Relaxed structures from a DFT study of Al on C's site next to interstitial C in C (Fd-3m)

They can include metastable forms and reference structures, such as a clean host or a free molecule. Learned potentials proposed many of the starting structures, and made any amorphous part.

A periodic cell (AlC256, charge -1), relaxed in HSE06:
257
Lattice="-7.0907 7.0907 7.0907 7.0907 -7.0907 7.0907 7.0907 7.0907 -7.0907" pbc="T T T"
C 5.306 7.015 -5.291
C 4.427 6.159 -4.406
C 7.969 6.208 -4.439
C 6.187 7.981 -4.45
C 7.081 7.097 -3.557
C 3.539 3.532 -3.529
C 7.087 3.546 -3.542
C 5.313 5.297 -3.53
C 3.549 7.082 -3.545
C 6.205 2.659 -2.651
C 9.664 2.775 -2.744
C 7.954 4.46 -2.655
C 2.662 6.205 -2.657
C 6.193 6.211 -2.661
C 4.433 7.978 -2.664
C 2.671 9.745 -2.666
C 2.651 2.654 -2.646
C 4.43 4.42 -2.647
C 3.54 1.774 -1.764
C 7.094 1.774 -1.765
C 1.764 3.547 -1.764
C 5.317 3.541 -1.766
C 8.839 3.586 -1.784
C 3.547 5.317 -1.77
C 7.076 5.336 -1.776
C 1.788 7.107 -1.774
C 5.314 7.095 -1.777
C 3.553 8.865 -1.777
C 1.788 10.622 -1.778
Al 10.737 1.766 -1.672
C 2.653 0.887 -0.885
C 6.203 0.889 -0.878
C 0.873 2.668 -0.863
C 4.43 2.657 -0.883
C 7.979 2.659 -0.885
C 2.661 4.438 -0.882
C 6.203 4.434 -0.888
C 0.912 6.24 -0.887
C 4.434 6.207 -0.888
C 2.671 7.985 -0.888
C 0.896 9.744 -0.889
C 0.912 13.25 -0.89
C 12.28 1.18 -0.128
C 3.54 0.004 -0.003
C 7.081 -0.007 0.008
C 8.837 1.747 0.032
C 1.764 1.776 0.001
C 5.317 1.773 0
C 3.545 3.544 -0.004
C 7.094 3.545 -0.002
C 0.075 3.658 0.024
C 5.32 5.316 -0.004
C 1.804 5.358 0.004
C 0.013 7.113 0.004
C 3.558 7.101 0
C 1.783 8.867 0.001
C 0.005 10.623 -0.002
C 1.787 12.388 -0.004
C 0.026 14.106 -0.011
C 6.197 -0.889 0.89
C 11.444 0.672 0.909
C 0.868 0.89 0.87
C 4.428 0.89 0.882
C 7.952 0.883 0.915
C 2.656 2.663 0.886
C 6.204 2.654 0.883
C 9.764 2.666 0.874
C 4.433 4.422 0.875
C 7.981 4.435 0.88
C 0.939 4.501 0.896
C -0.875 6.241 0.899
C 2.68 6.223 0.886
C 6.207 6.202 0.88
C 0.896 7.989 0.89
C 4.439 7.979 0.886
C 2.666 9.75 0.888
C 0.892 11.509 0.884
C -0.882 13.246 0.891
C -0.772 2.89 1.002
C 10.66 1.753 1.739
C 3.541 -1.754 1.759
C 1.76 0.006 1.764
C 5.313 0.009 1.768
C 8.852 -0.023 1.783
C -0.004 1.806 1.769
C 3.541 1.774 1.767
C 7.08 1.768 1.783
C 5.32 3.532 1.759
C 8.874 3.546 1.769
C 1.784 3.562 1.775
C -1.749 3.658 1.848
C 3.555 5.306 1.756
C 7.095 5.311 1.766
C 0.017 5.361 1.791
C -1.77 7.113 1.786
C 1.787 7.105 1.78
C 5.325 7.083 1.763
C -0.003 8.87 1.77
C 3.552 8.865 1.777
C -1.775 10.623 1.779
C 1.776 10.636 1.769
C 0.002 12.386 1.775
C 2.662 -2.631 2.636
C 4.428 -0.866 2.645
C -2.636 2.668 2.646
C 6.21 4.405 2.638
C 4.435 6.168 2.629
C 0.875 9.748 2.648
C 6.198 -2.656 2.663
C 7.97 -0.892 2.668
C 2.651 0.893 2.651
C 6.198 0.891 2.661
C 9.757 0.877 2.65
C 0.892 2.67 2.665
C 4.43 2.653 2.652
C 7.984 2.654 2.654
C 2.666 4.432 2.659
C -0.878 4.501 2.712
C -2.66 6.24 2.685
C 0.899 6.227 2.672
C -0.883 7.989 2.669
C 2.673 7.982 2.666
C -2.662 9.744 2.669
C -0.889 11.509 2.666
C 3.533 -3.505 3.522
C 1.766 -1.758 3.54
C 5.316 -1.737 3.527
C 3.539 0.013 3.537
C 7.091 0.01 3.544
C -1.772 1.776 3.537
C 1.77 1.779 3.543
C 5.315 1.772 3.543
C 8.874 1.77 3.537
C -3.537 3.547 3.538
C 3.546 3.534 3.539
C 7.1 3.531 3.536
C 5.328 5.268 3.513
C 3.571 7.051 3.518
C 7.1 7.068 3.534
C 1.764 8.886 3.538
C 7.087 -3.545 3.557
C 8.863 -1.778 3.553
C 0.002 3.562 3.557
C 1.777 5.319 3.551
C -1.769 5.358 3.578
C -3.547 7.107 3.561
C 0.007 7.105 3.561
C -1.773 8.867 3.556
C 4.578 7.817 4.308
C 6.191 -4.424 4.447
C 7.978 -2.65 4.44
C 4.432 -2.593 4.401
C 2.651 -0.864 4.424
C 6.21 -0.86 4.426
C 0.878 0.893 4.424
C 4.428 0.895 4.428
C 7.986 0.892 4.427
C -0.888 2.663 4.43
C 2.656 2.655 4.429
C 6.209 2.651 4.426
C -2.656 4.438 4.435
C 0.886 4.432 4.44
C 4.432 4.403 4.419
C 7.996 4.405 4.426
C 6.241 6.103 4.386
C -4.43 6.205 4.435
C 2.663 6.189 4.437
C -2.662 7.985 4.445
C 0.893 7.982 4.446
C -0.887 6.223 4.454
C 5.367 6.933 5.224
C 7.056 -5.338 5.343
C 5.355 -3.392 5.288
C 3.537 -1.733 5.311
C 7.122 -1.718 5.317
C 1.763 0.013 5.312
C 5.319 0.018 5.316
C -0.006 1.774 5.314
C 3.542 1.774 5.315
C 7.098 1.774 5.314
C -1.777 3.544 5.319
C 1.766 3.534 5.319
C 5.32 3.528 5.313
C -3.544 5.317 5.321
C -0.017 5.306 5.328
C 3.536 5.275 5.309
C 7.117 5.267 5.304
C -5.319 7.082 5.322
C -1.773 7.101 5.332
C 1.745 7.051 5.344
C 6.226 7.763 6.127
C 2.628 -2.593 6.205
C 6.258 -2.558 6.196
C 0.872 -0.866 6.202
C 4.432 -0.855 6.205
C -0.892 0.89 6.202
C 2.654 0.895 6.201
C 6.21 0.897 6.204
C -2.657 2.657 6.203
C 0.878 2.653 6.203
C 4.429 2.651 6.203
C -4.42 4.42 6.204
C -0.898 4.422 6.206
C 2.646 4.403 6.206
C 6.212 4.403 6.199
C 4.415 6.123 6.188
C -2.661 6.207 6.208
C 0.855 6.168 6.209
C 4.532 -4.019 6.305
C 2.535 7.817 6.351
C 3.514 -3.392 7.128
C 1.754 -1.737 7.089
C 5.329 -1.714 7.103
C -0.006 0.009 7.086
C 3.542 0.018 7.093
C -1.773 1.773 7.09
C 1.77 1.772 7.088
C 5.317 1.775 7.091
C -3.539 3.541 7.091
C -0.014 3.532 7.093
C 3.539 3.528 7.094
C -1.778 5.316 7.093
C 1.739 5.268 7.101
C 5.315 5.275 7.088
C 3.451 6.933 7.141
C 5.406 -4.64 7.179
C 4.423 -2.558 8.031
C 2.653 -0.86 7.984
C 0.888 0.891 7.971
C 4.43 0.897 7.983
C -0.891 2.654 7.977
C 2.653 2.651 7.982
C 6.203 2.653 7.976
C -2.661 4.434 7.977
C 0.865 4.405 7.983
C 4.426 4.403 7.985
C 2.612 6.103 8.014
C -4.435 6.211 7.967
C 3.544 -1.718 8.896
C 1.771 0.01 8.865
C 0.01 1.768 8.853
C 3.541 1.774 8.872
C -1.776 3.545 8.867
C 1.763 3.531 8.874
C -0.008 5.311 8.868
C 3.53 5.267 8.89
C 0.895 -0.892 9.744
C -0.858 0.883 9.725
C 2.666 -2.65 9.751
C 2.653 0.892 9.76
C -2.658 2.659 9.753
C 0.88 2.654 9.758
C 2.653 4.405 9.769
C 1.779 -1.778 10.636
C -1.741 1.747 10.611
C 1.763 1.77 10.648
C 0.877 0.877 11.53

A periodic cell (AlC256, charge -2, net moment 1 μB), relaxed in r2SCAN:
257
Lattice="-7.1201 7.1201 7.1201 7.1201 -7.1201 7.1201 7.1201 7.1201 -7.1201" pbc="T T T"
C 9.781 4.457 -4.457
C 8.009 6.228 -4.456
C 6.234 8.002 -4.454
C 10.665 3.57 -3.571
C 5.339 5.339 -3.559
C 8.896 5.339 -3.569
C 7.119 7.114 -3.566
C 3.561 3.565 -3.547
C 2.688 2.685 -2.668
C 8.01 4.447 -2.68
C 4.454 4.454 -2.671
C 6.23 6.227 -2.678
C 4.452 8.007 -2.676
C 2.686 9.785 -2.679
C 3.592 1.8 -1.774
C 1.783 3.565 -1.773
C 5.35 3.564 -1.785
C 8.902 3.555 -1.795
C 3.559 5.343 -1.784
C 7.122 5.335 -1.792
C 5.34 7.12 -1.791
C 3.563 8.901 -1.794
C 1.806 10.687 -1.801
C 2.738 0.921 -0.867
C 9.778 0.887 -0.885
C 13.349 0.887 -0.88
C 0.891 2.691 -0.864
C 4.469 2.681 -0.894
C 8.012 2.658 -0.909
C 11.575 2.663 -0.895
C 6.237 4.448 -0.907
C 2.672 4.454 -0.892
C 4.447 6.234 -0.905
C 8.013 6.219 -0.911
C 2.657 8.016 -0.909
C 3.591 0.013 0.017
C 7.118 0 0.004
C 10.641 0 0.038
C 1.798 1.79 0.01
C 5.353 1.781 -0.004
C 8.898 1.775 -0.006
C 7.136 3.543 -0.034
C 0.01 3.57 0.014
C 3.569 3.566 -0.005
C 1.777 5.344 -0.007
C 5.348 5.346 -0.02
C 0.001 7.115 0
C 3.543 7.133 -0.031
C 1.769 8.912 -0.013
C 8.054 4.421 0.809
C 6.249 6.244 0.843
C 4.426 8.041 0.821
C 2.69 -0.888 0.898
C 6.229 -0.889 0.896
C 9.756 -0.892 0.923
C 0.896 0.884 0.886
C 4.469 0.896 0.903
C 8.006 0.891 0.895
C 11.565 0.887 0.901
C -0.882 2.671 0.896
C 2.681 2.678 0.899
C 6.238 2.665 0.873
C 9.8 2.658 0.879
C 0.896 4.457 0.898
C 4.456 4.455 0.873
C -0.882 6.223 0.89
C 2.661 6.232 0.869
C 0.887 8.011 0.886
C -0.903 9.763 0.917
C 2.66 9.798 0.878
C 0.878 11.578 0.877
C 7.221 5.304 1.661
C 5.301 7.199 1.68
C 3.566 -1.776 1.782
C 7.106 -1.782 1.794
C 10.638 -1.789 1.82
C 1.786 -0.001 1.778
C 5.347 0.006 1.789
C 8.883 0.001 1.796
C 12.458 -0.007 1.78
C 0.007 1.775 1.777
C 3.572 1.792 1.791
C 7.121 1.786 1.781
C 10.685 1.775 1.782
C 8.927 3.55 1.753
C -1.765 3.555 1.777
C 1.792 3.565 1.789
C 5.361 3.566 1.754
C 0.009 5.339 1.783
C 3.557 5.351 1.751
C -1.773 7.1 1.79
C 1.781 7.119 1.773
C -0.004 8.888 1.788
C 3.549 8.91 1.762
C -1.798 10.666 1.805
C 1.77 10.685 1.767
C -0.005 12.456 1.777
C 6.308 4.478 2.53
C 4.455 6.282 2.549
C 6.123 8.098 2.574
C 6.222 -2.672 2.676
C 9.766 -2.675 2.696
C 4.454 -0.89 2.673
C 7.997 -0.889 2.682
C 11.56 -0.894 2.677
C 2.674 0.891 2.672
C 6.23 0.896 2.678
C 9.785 0.891 2.674
C -2.651 2.658 2.667
C 0.895 2.666 2.67
C 4.465 2.689 2.686
C 8.013 2.679 2.666
C -0.881 4.447 2.669
C 2.683 4.458 2.682
C -2.65 6.219 2.666
C 0.895 6.228 2.671
C -0.885 7.999 2.676
C 2.673 8.004 2.663
C -2.676 9.779 2.686
C 0.889 9.786 2.665
C 4.423 9.811 2.668
C -0.894 11.564 2.673
C 5.581 5.604 3.171
C -3.526 3.543 3.543
C 7.13 3.606 3.549
C 3.579 7.103 3.548
C 5.311 8.921 3.534
C 7.112 -3.567 3.567
C 5.34 -1.782 3.561
C 8.885 -1.782 3.574
C 3.56 -0.005 3.559
C 7.114 0.004 3.565
C 10.676 0 3.562
C -1.771 1.771 3.553
C 1.771 1.768 3.563
C 5.336 1.785 3.572
C 8.899 1.786 3.559
C 3.544 3.547 3.595
C 0.004 3.556 3.558
C -1.768 5.335 3.558
C 1.783 5.336 3.565
C -3.537 7.12 3.556
C 0.006 7.114 3.561
C -1.774 8.895 3.565
C 1.782 8.895 3.552
C 0.001 10.676 3.556
Al 6.94 6.865 3.739
C 4.451 -2.672 4.442
C 2.669 -0.897 4.442
C 0.884 0.879 4.444
C 8.002 0.896 4.449
C -0.886 2.667 4.444
C -2.654 4.448 4.442
C 8.149 4.478 4.371
C 5.364 5.111 4.388
C -4.403 6.244 4.431
C -0.883 6.227 4.449
C 0.893 8.002 4.445
C -0.884 9.787 4.446
C 2.664 9.791 4.441
C 8.004 -2.672 4.457
C 6.229 -0.891 4.451
C 9.783 -0.889 4.45
C 4.439 0.878 4.457
C 2.643 2.643 4.462
C 6.194 2.667 4.485
C 0.887 4.444 4.454
C 2.67 6.208 4.459
C -2.653 8.013 4.451
C 4.44 8.007 4.451
C 4.293 4.286 4.687
C 7.509 5.604 5.099
C 5.344 -3.567 5.335
C 3.57 -1.788 5.325
C 7.119 -1.782 5.34
C 1.769 -0.02 5.332
C 5.341 -0.008 5.338
C 8.89 0.006 5.333
C -0.005 1.775 5.333
C 7.108 1.784 5.343
C -1.776 3.564 5.329
C 6.291 5.112 5.315
C -3.541 5.347 5.332
C -0.001 5.339 5.341
C -1.77 7.12 5.339
C 1.779 7.113 5.342
C 0.006 8.891 5.331
C 3.546 8.902 5.335
C 7.145 -5.319 5.368
C 3.512 1.722 5.364
C 1.755 3.546 5.358
C 3.465 5.309 5.441
C -5.241 7.199 5.378
C 5.242 7.19 5.438
C 5.175 3.37 5.504
C 2.687 -2.677 6.205
C 6.237 -2.672 6.228
C 4.461 -0.899 6.219
C 8.006 -0.89 6.225
C -0.891 0.893 6.213
C 2.642 0.852 6.233
C 6.223 0.878 6.24
C -2.667 2.681 6.211
C 0.874 2.659 6.235
C 7.993 2.689 6.215
C -4.434 4.455 6.224
C -0.889 4.454 6.226
C -2.656 6.234 6.232
C 0.882 6.226 6.239
C -6.109 6.282 6.225
C -0.884 8.007 6.227
C 4.357 2.535 6.323
C 2.601 4.433 6.298
C 4.385 6.238 6.294
C 5.992 4.286 6.386
C 5.345 -5.338 7.133
C 3.572 -3.568 7.107
C 1.81 -1.794 7.078
C 5.354 -1.788 7.11
C 0.004 0 7.096
C 3.571 -0.024 7.108
C -1.787 1.8 7.088
C 1.758 1.76 7.13
C 7.084 3.547 7.135
C -3.556 3.566 7.111
C -0.014 3.565 7.118
C -1.777 5.343 7.12
C -5.312 5.351 7.122
C 7.132 7.103 7.101
C 5.315 1.722 7.168
C 3.5 3.52 7.179
C 1.739 5.331 7.161
C 5.238 5.309 7.214
C 4.475 -2.677 7.992
C 2.705 -0.9 7.974
C 0.882 0.876 8.01
C 4.447 0.852 8.037
C 2.634 2.646 8.045
C -0.893 2.685 7.991
C 0.863 4.445 8.034
C -2.668 4.454 8.008
C 6.22 6.208 8.01
C 4.382 4.433 8.078
C 3.601 -1.794 8.869
C 1.811 -0.027 8.868
C -0.026 1.784 8.893
C 3.549 1.76 8.921
C 1.752 3.546 8.927
C -1.787 3.565 8.896
C 2.75 -2.699 9.745
C 1.029 -1.002 9.651
C 2.67 0.876 9.797
C 0.874 2.658 9.806
C 1.898 -1.816 10.579
C 1.786 1.784 10.705
C -0.89 2.665 11.57
C 0.986 0.978 11.676

A periodic cell (AlC256, charge -2, net moment 1 μB), relaxed in HSE06:
257
Lattice="-7.0907 7.0907 7.0907 7.0907 -7.0907 7.0907 7.0907 7.0907 -7.0907" pbc="T T T"
C 5.303 7.013 -5.29
C 6.183 7.977 -4.454
C 4.429 6.155 -4.405
C 7.969 6.205 -4.439
C 7.08 7.096 -3.56
C 3.538 3.53 -3.528
C 7.09 3.543 -3.54
C 5.313 5.293 -3.529
C 3.549 7.079 -3.547
C 6.207 2.657 -2.65
C 9.694 2.744 -2.715
C 7.961 4.453 -2.653
C 2.662 6.204 -2.658
C 6.194 6.207 -2.662
C 4.433 7.976 -2.667
C 2.672 9.744 -2.668
C 2.649 2.653 -2.645
C 4.43 4.417 -2.646
C 3.539 1.773 -1.763
C 7.097 1.772 -1.765
C 5.318 3.539 -1.765
C 8.852 3.576 -1.781
C 3.546 5.315 -1.771
C 7.078 5.333 -1.777
C 1.79 7.109 -1.774
C 5.314 7.093 -1.778
C 3.554 8.863 -1.778
C 1.789 10.62 -1.779
Al 10.835 1.745 -1.573
C 2.651 0.885 -0.885
C 6.204 0.887 -0.879
C 0.867 2.666 -0.865
C 4.429 2.656 -0.884
C 7.983 2.656 -0.884
C 2.659 4.437 -0.883
C 6.204 4.432 -0.888
C 0.915 6.244 -0.888
C 4.434 6.205 -0.888
C 2.673 7.986 -0.889
C 6.197 7.981 -0.89
C 0.897 9.743 -0.889
C 2.672 11.508 -0.887
C 0.913 13.246 -0.888
C 12.208 1.174 -0.2
C 3.539 0.002 -0.003
C 8.84 1.744 0.029
C 1.76 1.774 0
C 5.317 1.771 -0.001
C 3.543 3.542 -0.005
C 7.095 3.543 -0.003
C 0.063 3.653 0.018
C 5.319 5.314 -0.005
C 1.801 5.356 0.003
C 0.014 7.116 0.004
C 3.558 7.099 0
C 1.784 8.866 0.001
C 5.316 8.862 -0.001
C 0.006 10.622 -0.001
C 1.788 12.384 -0.005
C 0.027 14.103 -0.015
C 6.196 -0.89 0.889
C 11.459 0.667 0.907
C 0.863 0.886 0.866
C 4.427 0.89 0.88
C 7.953 0.883 0.914
C 2.653 2.661 0.883
C 6.204 2.653 0.881
C 9.768 2.668 0.869
C 4.431 4.42 0.873
C 7.98 4.436 0.879
C 0.932 4.496 0.892
C -0.874 6.246 0.899
C 2.678 6.22 0.885
C 6.206 6.201 0.879
C 0.897 7.989 0.891
C 4.438 7.977 0.886
C -0.886 9.743 0.887
C 2.667 9.748 0.89
C 0.894 11.506 0.886
C -0.882 13.245 0.891
C -0.803 2.876 0.971
C 10.665 1.747 1.732
C 3.541 -1.758 1.761
C 1.758 0.005 1.762
C 5.312 0.01 1.765
C 8.852 -0.025 1.782
C -0.02 1.802 1.753
C 3.539 1.774 1.765
C 7.08 1.767 1.782
C 5.319 3.53 1.757
C 8.876 3.545 1.766
C 1.778 3.56 1.771
C -1.755 3.653 1.837
C 3.553 5.302 1.754
C 7.094 5.31 1.765
C 0.015 5.359 1.788
C -1.769 7.116 1.788
C 1.787 7.104 1.781
C 5.324 7.081 1.764
C 0 8.87 1.773
C 3.552 8.863 1.779
C -1.775 10.622 1.779
C 1.778 10.634 1.773
C 0.001 12.385 1.775
C 2.664 -2.638 2.643
C 4.428 -0.862 2.641
C 2.648 0.893 2.648
C 9.759 0.876 2.647
C -2.639 2.666 2.641
C 4.428 2.652 2.649
C 6.209 4.402 2.636
C 4.433 6.164 2.627
C 6.196 -2.655 2.663
C 7.97 -0.893 2.667
C 6.198 0.892 2.66
C 0.882 2.667 2.655
C 7.985 2.653 2.652
C 2.663 4.429 2.656
C -0.881 4.496 2.705
C -2.661 6.244 2.688
C 0.898 6.224 2.671
C -0.882 7.989 2.671
C 2.674 7.979 2.669
C -2.662 9.743 2.67
C 0.882 9.744 2.655
C -0.887 11.506 2.667
C 3.537 -3.515 3.534
C 1.767 -1.761 3.541
C 5.314 -1.731 3.522
C 3.537 0.016 3.534
C 7.091 0.011 3.543
C -1.774 1.774 3.533
C 1.764 1.778 3.538
C 5.314 1.772 3.542
C 8.876 1.768 3.534
C 3.543 3.533 3.537
C 7.101 3.529 3.535
C 1.776 5.317 3.549
C 5.328 5.264 3.51
C 3.572 7.049 3.518
C 7.099 7.066 3.534
C 1.776 8.882 3.55
C 7.084 -3.546 3.559
C 8.862 -1.779 3.552
C -0.002 3.56 3.551
C -1.77 5.356 3.575
C -3.548 7.109 3.564
C 0.008 7.104 3.561
C -1.772 8.866 3.557
C 4.575 7.812 4.298
C 4.433 -2.58 4.395
C 7.978 -2.65 4.439
C 2.649 -0.861 4.422
C 6.211 -0.856 4.424
C 0.875 0.893 4.421
C 4.427 0.896 4.426
C 7.988 0.893 4.425
C -0.89 2.661 4.426
C 2.652 2.654 4.425
C 6.208 2.651 4.425
C -2.657 4.437 4.433
C 0.883 4.429 4.436
C 4.431 4.402 4.417
C 7.996 4.403 4.426
C 6.24 6.098 4.382
C -4.431 6.204 4.436
C 2.663 6.188 4.436
C -2.662 7.986 4.446
C 0.896 7.979 4.448
C 6.186 -4.423 4.451
C -0.888 6.22 4.452
C 5.373 6.933 5.221
C 7.05 -5.343 5.348
C 8.852 -3.546 5.327
C 5.354 -3.355 5.287
C 3.534 -1.725 5.308
C 7.128 -1.71 5.316
C 1.761 0.016 5.31
C 5.319 0.02 5.315
C -0.009 1.774 5.312
C 3.54 1.774 5.313
C 7.099 1.774 5.313
C -1.778 3.542 5.317
C 1.763 3.533 5.317
C 5.32 3.528 5.311
C -3.544 5.315 5.32
C -0.019 5.302 5.327
C 3.536 5.275 5.309
C 7.117 5.265 5.303
C 1.744 7.049 5.345
C -5.321 7.079 5.323
C -1.774 7.099 5.331
C 6.225 7.758 6.142
C 2.621 -2.58 6.206
C 6.265 -2.545 6.192
C 0.868 -0.862 6.201
C 4.431 -0.852 6.205
C 2.653 0.896 6.2
C 6.21 0.898 6.203
C -2.657 2.656 6.202
C 0.876 2.652 6.202
C 4.428 2.651 6.202
C -0.9 4.42 6.205
C 2.644 4.402 6.204
C 6.211 4.402 6.199
C 4.414 6.124 6.188
C -2.662 6.205 6.207
C 0.854 6.164 6.207
C 4.515 -3.92 6.289
C 2.524 7.812 6.348
C 5.357 -4.64 7.131
C 3.514 -3.354 7.127
C 1.748 -1.731 7.087
C 5.331 -1.706 7.105
C -0.009 0.01 7.085
C 3.541 0.02 7.093
C 1.768 1.772 7.087
C 5.317 1.776 7.091
C -3.539 3.539 7.091
C -0.017 3.53 7.093
C 3.538 3.528 7.093
C -1.779 5.314 7.093
C 1.736 5.265 7.101
C 5.314 5.276 7.087
C 3.447 6.933 7.147
C -0.01 7.081 7.098
C 4.418 -2.545 8.039
C 2.651 -0.856 7.985
C 0.886 0.892 7.971
C 4.43 0.898 7.983
C -0.893 2.653 7.978
C 2.651 2.651 7.982
C -2.661 4.432 7.978
C 0.863 4.402 7.982
C 4.426 4.402 7.985
C 2.609 6.098 8.013
C -4.436 6.207 7.967
C 3.543 -1.71 8.902
C 1.769 0.011 8.865
C 0.008 1.767 8.854
C 3.54 1.774 8.872
C -1.777 3.543 8.869
C 1.761 3.529 8.874
C -0.009 5.31 8.867
C 3.529 5.265 8.89
C 0.894 -0.893 9.743
C -0.859 0.883 9.726
C 2.666 -2.65 9.751
C 2.652 0.893 9.761
C -2.658 2.656 9.756
C 0.878 2.653 9.759
C 2.652 4.403 9.769
C 3.553 -3.546 10.625
C 1.779 -1.779 10.636
C -1.745 1.744 10.613
C 1.76 1.768 10.649
C 0.873 0.876 11.532
